Calculated properties

PBE gives a sheet of Sn3GeS4 (remark: doubtful) an ionization energy of 4.6 eV. PBE+rVV10L predicts that a sheet of In6TeSSe4 (in-plane uniaxial ε = +0.8%, ⊥ shortest lattice translation) (remark: doubtful) has an ionization energy of 5.8 eV. HSE06 gives a sheet of As2Te3 (+1.5% uniaxial strain along the shortest lattice vector, other dimensions fixed) an ionization energy of 5.1 eV. r2SCAN predicts that a sheet of SnS2 (tin sulfide) has an ionization energy of 7.1 eV. HSE06 gives a sheet of MoSe2 (+2% uniaxial strain in its plane, at right angles to a shortest lattice vector, other dimensions held) an ionization energy of 5.7 eV. HSE06@PBE gives a sheet of Hf2Sn2TeS3Se4 (strained +2% along both in-plane axes) an ionization energy of 6.4 eV. HSE06@PBE predicts that a sheet of Mg2H2O3 (strained +3% along both in-plane axes) has an ionization energy of 5.2 eV. PBE+D3(BJ) gives a sheet of InTe (indium telluride) (in the unit cell of InSe) an ionization energy of 4.8 eV.